BaCaPb [Pnma], ε<sub>biax</sub> = -0.5% in the (100) plane by DFT (PBEsol) => volume 37.3 Å³/atom
Ru<sub>4</sub>NiAl<sub>5</sub> [C2/m] by PET-MAD-S 1.6 (machine-learned potential) => volume 13.0 Å³/atom
V<sub>3</sub>Re<sub>4</sub> [R-3] by PET-OMAD-S (machine-learned potential) => elastic stiffness constant C<sub>44</sub> 120.0 GPa, Hill-averaged Poisson ratio 0.318, polycrystalline longitudinal sound velocity 5.370 km/s, transverse wave speed c<sub>T</sub> in a polycrystalline solid 2.774 km/s, θ<sub>D</sub> from elastic constants 386.0 K
NiAu<sub>3</sub>InBi [P3m1] by PET-OMat-S (machine-learned potential) => elastic stiffness constant C<sub>11</sub> 106.1 GPa, elastic stiffness constant C<sub>12</sub> 120.9 GPa, elastic stiffness constant C<sub>13</sub> 72.67 GPa, elastic stiffness constant C<sub>33</sub> 75.28 GPa, elastic stiffness constant C<sub>44</sub> 11.67 GPa
Ge<sub>2</sub>S<sub>3</sub>H<sub>2</sub> [R-3], ε<sub>biax</sub> = +0.75% in the (0001) plane by DFT-LDA => theoretical E<sub>g</sub>^dir 2.480 eV
Co4Pt5Cu [P4/mmm], +3% biaxial strain in the (001) plane, other dimensions held by HSE06 hybrid DFT => theoretical electronic band gap 0.00 eV
CoAg<sub>2</sub>AuIn<sub>2</sub> [P3m1], in the unit cell of CoAg<sub>2</sub>CuIn<sub>2</sub> by r2SCAN meta-GGA => net magnetic moment μ 0.30 μ_B/atom
CH<sub>7</sub>P<sub>7</sub>Se<sub>4</sub> [Pc] by r²SCAN+D3(BJ) => hole effective mass (harmonic mean over directions) 1.568 m₀